Calculated properties

- trigonal Ba2MgH6 (P-3m1): r²SCAN formation energy -0.57 eV/atom
- tetragonal PdCuAl2 (P4/mmm), on the lattice of PdCuZn2: r²SCAN density of states within about 0.2 eV of the Fermi level 0.214 states/eV per atom, mean Fermi velocity 11.49 10⁵ m/s
- monoclinic Ba3SrSi2S8 (C2): PET-OMat-S (machine-learned potential) formation energy -1.58 eV/atom
- tetragonal SrMg2Y (P4/mmm): HSEsol calculated band gap 0.00 eV
- tetragonal CaInN (P4/nmm): MS-B86bl formation energy -0.45 eV/atom
- tetragonal CaPbO2S (P4mm): WC density of states within about 0.2 eV of the Fermi level 0.199 states/eV per atom
- monoclinic InGa4N4Sb (Cm): PET-OMAD-S (machine-learned potential) shear modulus (Hill average) 61.52 GPa, Young's modulus (Hill average) 158.1 GPa, highest zone-centre vibration of the computed cell 606.9 cm⁻¹, Poisson's ratio (Hill average) 0.285, longitudinal speed of sound in a polycrystal 5.605 km/s, transverse speed of sound in a polycrystal 3.074 km/s
- orthorhombic BaScAgS2Se (Cmcm), at 1 GPa: PBEsol volume 22.6 Å³/atom
- tetragonal Si5C (I-4m2): r²SCAN volume 16.5 Å³/atom
- tetragonal Mg2ScPd3 (P4/mmm), -1.5% uniaxial strain along [110]: sX-LDA calculated band gap 0.00 eV
- trigonal MgYAu2Cd2 (P-3m1), +1.5% biaxial strain in the (0001) plane, other dimensions held: r²SCAN+rVV10 density of states within about 0.2 eV of the Fermi level 0.452 states/eV per atom, energy relative to the unstrained cell 6.999 meV/atom, mean in-plane stress, positive in tension 3.435 GPa
- monoclinic BiInSb2Te6 (Cm): rVV10 formation energy -0.17 eV/atom
- rhombohedral In3Al2PAs4 (R3m): r²SCAN formation energy -0.46 eV/atom
- rhombohedral Zr2AlC (R-3m): vdW-DF3-opt1 volume 17.0 Å³/atom
- triclinic AlPS3Se (P1): vdW-DF3-opt2 volume 22.9 Å³/atom
- monoclinic In2PbBr2I2 (C2/m), +2.4% biaxial strain in the (100) plane: r²SCAN longest distance from Pb to its first shell of neighbours 3.233 Å, strain normal to the (100) plane -2.311 %
- rhombohedral BaRh2Cd (R-3m): HISS volume 25.3 Å³/atom
- tetragonal ordered Sc0.5In0.5N (P4/nmm), +0.75% biaxial strain in the (001) plane: SevenNet-0 (machine-learned potential) energy relative to the unstrained cell 1.193 meV/atom, mean in-plane stress, positive in tension 2.056 GPa
- Al3PAs2 (I-4m2), +1% biaxial strain in the (001) plane: PBEsol+D3 calculated smallest direct gap 1.679 eV
- rhombohedral PdF3 (R-3c), +5.4% shear strain between [1-100] and [11-20]: r²SCAN+SOC density of states within about 0.2 eV of the Fermi level 0.546 states/eV per atom
- rhombohedral Na2ScInCl6 (R3): PET-OMat-S (machine-learned potential) bulk modulus 18 GPa
- orthorhombic Eu2Bi3 (Immm): PBEsol formation energy -0.76 eV/atom
- ScAt3 (Cmcm): rVV10 (remark: without LO-TO splitting) highest zone-center phonon 208 cm-1
- MgHg5Se4Te2 (P3m1): r²SCAN+SOC volume 30.8 Å³/atom
- Ba2Te3S (P1): optB88-vdW formation energy -1.32 eV/atom
- Sr4Mn4Sn3Ge (I4mm): PBEsol (remark: not the ground state) volume 25.5 Å³/atom
- PtPdCo4 (F-43m): PBEsol volume 12.1 Å³/atom
- RbKCaSnO4 (P2/m): PBEsol formation energy -1.99 eV/atom
- CuBS2 (I-42d), -1% uniaxial strain along [110]: PBEsol (remark: without LO-TO splitting) highest zone-center phonon 665 cm-1
- monoclinic ScLu2AlO6 (C2/m): r²SCAN+D3(BJ)-ATM electron effective mass 0.62 m_e
- monoclinic HfZrTi2Ni4Ge4 (Pm), +3.38% shear strain between [010] and [001]: PBEsol lowest optical phonon at the zone centre (negative if imaginary) 111.2 cm⁻¹
- triclinic Al4Te4BrClI2 (P1): rVV10 (remark: without LO-TO splitting) highest zone-center phonon 481 cm-1